{"formula": "β-Si₃N₄ (0001) facet functionalized with NH₂ at 6.0/nm² and NH at 6.0/nm²", "case": "C atom (bonded to 3 H and B; one of 3 alike) of intact adsorbed BMe3, coverage 0.67 per nm²", "xc": "r2SCAN ΔSCF on r2SCAN+rVV10 geometries", "remark": "not checked against measurements", "core-level C 1s binding-energy shift (relative to C bonded to 3 H and B in gaseous BMe3) [eV]": -2.84, "initial-state part of the C 1s shift (relative to C bonded to 3 H and B in gaseous BMe3) [eV]": -1.60, "final-state (screening) part of the C 1s shift (relative to C bonded to 3 H and B in gaseous BMe3) [eV]": -1.24}